We ran r2SCAN ΔSCF on an In atom (neighbours O at 2.04, 2.06, 2.08 and 2.14 Å; nearest metal Ga at 2.87 Å; 2.43 Å from the defect) at an O vacancy (charge +2; the missing O was bonded to 2 In and 1 Ga; nearest metals Ga at 1.9 Å, In at 2.4 Å, In at 2.6 Å, Ga at 3.5 Å and Ga at 3.5 Å) in a-InGaZnO4 cooled at a rate of 270 × 10¹² K/s (remark: not checked against measurements; a learned potential made the glass; without the cell's charged background, about 0.2 eV higher per unit of positive charge) and found that its indium 3d core-level binding energy minus its mean value in the film without defects is 0.37 eV. We ran HSE06 ΔSCF on r2SCAN geometries on an In atom (neighbours O at 2.04, 2.09, 2.13, 2.19 and 2.37 Å; nearest metal In at 3.24 Å; 2.88 Å from the defect) at interstitial H (charge +1; as a hydroxyl; nearest metals In at 2.5 Å, In at 2.7 Å, In at 2.7 Å, In at 2.9 Å and In at 3.2 Å) in a-InGaO (In:Ga = 3:1) (remark: not checked against measurements; a learned potential made the glass; without the cell's charged background, about 0.2 eV higher per unit of positive charge) and found that its indium 3d core-level binding energy minus its mean value in the film without defects is 0.32 eV. We ran HSE06 ΔSCF on r2SCAN geometries on an In atom (neighbours O at 2.05, 2.15, 2.16 and 2.30 Å; H at 1.85 Å; nearest metal In at 3.22 Å; 1.85 Å from the defect) at an O vacancy holding two H (charge 0; as two H on metals; the missing O was bonded to 2 In, 1 Ga and 1 Zn; nearest metals In at 2.1 Å, In at 2.1 Å, Ga at 2.3 Å, Zn at 2.8 Å and Ga at 3.3 Å) in amorphous In-Ga-Zn-O (In:Ga:Zn = 3:1:2) (remark: not checked against measurements; a learned potential made the glass; includes a lasting rearrangement of the glass) and found that its indium 3d core-level binding energy minus its mean value in the film without defects is 0.11 eV. We ran LAK ΔSCF on r2SCAN geometries on an In atom (with a share of the trapped electrons; neighbours O at 2.10, 2.13, 2.16 and 2.35 Å; nearest metal In at 2.83 Å; 3.87 Å from the defect) at interstitial H (charge -1; as a hydroxyl; nearest metals Ga at 2.4 Å, In at 2.8 Å, In at 3.0 Å, In at 3.1 Å and In at 3.1 Å) in amorphous In-Ga-Zn-O (In:Ga:Zn = 10:1:1) (remark: not checked against measurements; a learned potential made the glass; metals trap two of the electrons, and in HSE06 such forms are almost never as stable as charge +1; includes a lasting rearrangement of the glass; without the cell's charged background, about 0.2 eV higher per unit of positive charge) and found that its indium 3d core-level binding energy minus its mean value in the film without defects is -0.16 eV. When an In atom (bonded to 5 O at 2.03 to 2.31 Å; 3.1 Å from the defect's centre; 2.4 Å into the amorphous InGa3Zn2O8 from the interface) at an O vacancy with added 2 H (charge +4; 0.7 Å into the amorphous InGa3Zn2O8 from the interface) in a stack of a-Al2O3-coated a-InGa3Zn2O8 is calculated with PBEsol ΔSCF on HSE06 geometries (remark: atoms' shifts narrowly missed their lab check; one small model of the interface; includes a wider rearrangement of the stack; the passivant doesn't stay bonded at the defect), the In 3d binding energy shift with respect to the same atom without the defect is 0.83 eV, the initial-state term of ΔE_B(In 3d) relative to the same atom in the defect-free model is 0.92 eV and the screening part of the defect-induced In 3d core-level shift (same atom, with vs. without the defect) is -0.09 eV. We ran r2SCAN ΔSCF on an O self-interstitial (O_i) in c-In2O3 (charge -2, atom: In with 7 O at 2.14 to 2.38 Å, 2.1 Å from the defect) (remark: such values missed their lab check, which had only other elements) and found that its In 3d core-level shift relative to the same site in the perfect crystal is -0.99 eV, its In 3d XPS chemical shift vs. the mean of all indium sites in the defect-free crystal is -0.98 eV, its initial-state In 3d binding-energy shift with respect to the corresponding site in the pristine crystal is -0.99 eV and its core-hole screening component of the indium 3d XPS chemical shift vs. the same crystallographic site in the defect-free crystal is 0.00 eV. We ran LAK ΔSCF on r2SCAN geometries on an In atom (with a share of the trapped electrons; neighbours O at 2.17, 2.21, 2.30, 2.34 and 2.39 Å; nearest metal Zn at 3.11 Å; 2.78 Å from the defect) at interstitial H (charge -1; as a hydroxyl; nearest metals Zn at 2.4 Å, In at 2.6 Å, In at 2.7 Å, In at 2.7 Å and In at 2.8 Å) in amorphous In-Ga-Zn-O (In:Ga:Zn = 5:1:3) (remark: not checked against measurements; a learned potential made the glass; it may ionize in a larger cell; metals trap two of the electrons, and in HSE06 such forms are almost never as stable as charge +1; without the cell's charged background, about 0.2 eV higher per unit of positive charge) and found that its indium 3d core-level binding energy minus its mean value in the film without defects is -0.11 eV. When an In atom (with a share of the trapped electrons; neighbours O at 2.15, 2.18, 2.19, 2.22 and 2.33 Å; nearest metal Ga at 3.06 Å; 2.11 Å from the defect) at an O vacancy (charge 0; the missing O was bonded to 2 In and 2 Zn; nearest metals Zn at 1.6 Å, Zn at 1.9 Å, In at 2.1 Å, In at 2.5 Å and Ga at 3.4 Å) in amorphous In-Ga-Zn-O (In:Ga:Zn = 2:1:1) is calculated with LAK ΔSCF on r2SCAN geometries (remark: not checked against measurements; a learned potential made the glass), the indium 3d core-level binding energy minus its mean value in the film without defects is -0.22 eV. We ran HSE06 ΔSCF on r2SCAN geometries on In on Si's site next to In on Si's site in diamond cubic Si (Fd-3m) (charge 0, atom: In with 3 Si at 2.49 to 2.50 Å and 1 In at 3.00 Å, part of the defect) (remark: such values missed their lab check, which had only other elements; one k-point can split like atoms by about 0.3 eV; less sure, as charge may have moved towards the hole) and found that its In 3d BE shift referenced to the indium-on-silicon defect with charge -1 is 1.10 eV. We ran HSE06 ΔSCF on an In atom (bonded to 3 O at 2.04 to 2.13 Å and 1 N at 2.31 Å; bonded to the added N; 5.9 Å into the amorphous InGa3Zn2O8 from the interface) at an O vacancy with added N (charge +1; 6.7 Å into the amorphous InGa3Zn2O8 from the interface) in a stack of a-HfO2-coated a-InGa3Zn2O8 (remark: atoms' shifts narrowly missed their lab check; one small model of the interface; includes a wider rearrangement of the stack) and found that its ΔBE(In 3d) vs. the interior mean of defect-free amorphous InGa3Zn2O8 is 0.31 eV. When an In atom (neighbours O at 2.12, 2.17, 2.17, 2.20, 2.21 and 2.24 Å; nearest metal Zn at 3.02 Å) in a-InZnO (In:Zn = 2:1) (defect-free, melt-quenched sample 1) is calculated with LAK ΔSCF on r2SCAN geometries (remark: not checked against measurements; a learned potential made the glass), the indium 3d core-level binding energy minus its mean value in the film without defects is -0.26 eV. When an In atom (neighbours O at 2.06, 2.12, 2.13, 2.13 and 2.27 Å; nearest metal Zn at 2.90 Å) in amorphous In-Ga-Zn-O (In:Ga:Zn = 1:1:2) (defect-free, melt-quenched sample 2) is calculated with HSE06 ΔSCF on r2SCAN geometries (remark: not checked against measurements; a learned potential made the glass), the indium 3d core-level binding energy minus its mean value in the film without defects is -0.22 eV. We ran r2SCAN ΔSCF on an In atom (with a share of the trapped electrons; neighbours O at 2.10, 2.17 and 2.28 Å; nearest metal Ga at 2.66 Å; 1.72 Å from the defect) at an O vacancy holding one H (charge -1; as H on metal; the missing O was bonded to 1 In, 2 Ga and 1 Zn; nearest metals Ga at 1.3 Å, In at 1.7 Å, Zn at 2.7 Å, Ga at 3.1 Å and Zn at 3.3 Å) in amorphous In-Ga-Zn-O (In:Ga:Zn = 2:1:3) (remark: not checked against measurements; a learned potential made the glass; metals trap two of the electrons, and in HSE06 such forms are almost never as stable as charge +1; without the cell's charged background, about 0.2 eV higher per unit of positive charge) and found that its indium 3d core-level binding energy minus its mean value in the film without defects is -0.10 eV. When an In atom (with a share of the trapped electrons; neighbours O at 2.19, 2.30, 2.31, 2.38 and 2.53 Å; nearest metal In at 3.03 Å; 1.86 Å from the defect) at an O vacancy (charge 0; the missing O was bonded to 4 In; nearest metals In at 1.9 Å, In at 2.1 Å, In at 2.2 Å, In at 2.6 Å and In at 3.6 Å) in amorphous In-Ga oxide (In:Ga = 2:1) is calculated with r2SCAN ΔSCF (remark: not checked against measurements; a learned potential made the glass; it may ionize in a larger cell), the indium 3d core-level binding energy minus its mean value in the film without defects is -0.42 eV. When an In atom (neighbours O at 2.16, 2.18, 2.19 and 2.25 Å; H at 1.78 Å; nearest metal Ga at 2.93 Å; 1.78 Å from the defect) at an O vacancy holding two H (charge 0; as two H on metals; the missing O was bonded to 2 In and 1 Zn; nearest metals In at 2.0 Å, Zn at 2.3 Å, In at 2.4 Å, Ga at 2.8 Å and Ga at 3.4 Å) in amorphous In-Ga-Zn-O (In:Ga:Zn = 3:2:1) is calculated with r2SCAN ΔSCF (remark: not checked against measurements; a learned potential made the glass), the indium 3d core-level binding energy minus its mean value in the film without defects is 0.63 eV. We ran HSE06 ΔSCF on r2SCAN geometries on an In atom (neighbours O at 2.05, 2.13, 2.14 and 2.34 Å; H at 1.77 Å; nearest metal Ga at 3.16 Å; 1.77 Å from the defect) at an O vacancy holding two H (charge 0; as two H on metals; the missing O was bonded to 3 In; nearest metals In at 2.0 Å, In at 2.2 Å, In at 2.3 Å, Ga at 3.0 Å and Zn at 3.1 Å) in amorphous In-Ga-Zn oxide (In:Ga:Zn = 4:2:3) (remark: not checked against measurements; a learned potential made the glass) and found that its indium 3d core-level binding energy minus its mean value in the film without defects is 0.11 eV.